First-principles data

NiSi2 (space group Fm-3m) by PBEsol -> average DOS within approximately ±0.2 eV of the Fermi level 0.298 states/eV per atom, Fermi-surface average of vF 6.613 10⁵ m/s
Be1 Cd3 S2 Se2 (space group Cmm2) by MACE-MPA-0+D3(BJ) (machine-learned potential) -> mean atomic volume 23.4 Å3/atom